First-principles data

- Ga3Al5As7Sb (space group Cm), Sn_Ga defect (site 2 of 3), 1 out of 6: DFT (r2SCAN) a 13.49 Å, lattice parameter b 4.115 Å, unit-cell edge length c 14.09 Å, average distance from the dopant site to its 4 nearest neighbors 2.657 Å, volumetric strain based on volume per atom 2.038 %